Computed values

- orthorhombic GaAl₇Sb₄As₄ (Pmm2, no. 25): r²SCAN50 (remark: doubtful: it includes the strain energy of another functional's geometry) mixing enthalpy with respect to Pmm2 GaAl₇As₈ and Pmm2 GaAl₇Sb₈ 42.81 meV atom⁻¹